H-occupied O vacancy in amorphous Ga-Sn oxide with Ga:Sn = 1:1, charge -1, with H bonded to Ga at 1.62 Å, Ga at 1.77 Å, and 2.13 Å from the nearest O by r2SCAN meta-GGA (remark: a learned potential made the glass; this method's wavenumbers just missed their lab check) -> highest harmonic vibrational frequency of H 1755 cm⁻¹, net Bader charge of H -0.47 e
O vacancy filled by one H in amorphous In2O3 (150-atom simulation cells), charge +1, with H bonded to In at 2.01 Å, In at 2.19 Å, In at 2.28 Å, and 2.69 Å from the nearest O by r2SCAN meta-GGA (remark: a learned potential made the glass; this method's wavenumbers just missed their lab check) -> highest harmonic vibrational frequency of H 1121 cm⁻¹, net Bader charge of H -0.52 e
H-occupied O vacancy in amorphous In-Sb oxide with In:Sb = 5:1, charge +1, with H bonded to Sb at 1.81 Å, In at 2.29 Å, and 2.57 Å from the nearest O by r2SCAN meta-GGA (remark: a learned potential made the glass; this method's wavenumbers just missed their lab check) -> highest harmonic vibrational frequency of H 1498 cm⁻¹, net Bader charge of H -0.45 e